DFT results

Ru (space group P63/mmc), (01-12) surface, 15.8 Å slab, relaxed in the 1×1 cell, cut between atomic planes 0.53 Å apart | DFT-r2SCAN | work function 4.6 eV; vs experiment: Ru (hcp, P63/mmc): work function 4.52 eV (photoelectric)
W(110) with one in four surface atoms substituted by Ti | r²SCAN+rVV10 (remark: the added element's arrangement is assumed) | work function 4.9 eV